Calculated properties

Within PET-OMat-S (machine-learned potential), Sc6HfGeN [F-43m] is found to have a G_H of 32.03 GPa, a Young's modulus E in the Hill approximation of 82.46 GPa, an elastic stiffness coefficient c11 of 92.97 GPa, an elastic stiffness coefficient c12 of 50.34 GPa, an elastic stiffness coefficient c44 of 42.09 GPa and a Poisson's ratio (Hill) of 0.287.
PSi [R3m] was studied in r2SCAN+D3(BJ), where its G_H equals 32.39 GPa, its Young's modulus E in the Hill approximation equals 77.86 GPa, its elastic stiffness coefficient c11 equals 189.9 GPa, its elastic stiffness coefficient c12 equals 35.95 GPa and its elastic stiffness coefficient c13 equals 9.35 GPa.